Task: estimate the PET-OMAD-S (machine-learned potential) result for YAlO<sub>3</sub> in P3m1, trigonal.
Answer: lowest q = 0 optical phonon frequency ν<sub>opt</sub> (minus sign if imaginary) 133.4 1/cm

Task: estimate the GGA-PBEsol result for Al<sub>5</sub>RuW<sub>2</sub> in P4/mmm, tetragonal.
Answer: lowest q = 0 optical phonon frequency ν<sub>opt</sub> (minus sign if imaginary) 55.50 1/cm